Simulation summary

Ag2In (Fd-3m)
functional: DFT-HSE06
heat of formation: 0.0 eV atom⁻¹

BaSr2Zn (P4mm)
functional: DFT-PBEsol
heat of formation: -0.1 eV atom⁻¹

LiCu3TiSe4 (P-43m)
functional: rev-vdW-DF2
heat of formation: -0.7 eV atom⁻¹

MgCuO2 (Cmme)
functional: DFT-r2SCAN
heat of formation: -1.8 eV atom⁻¹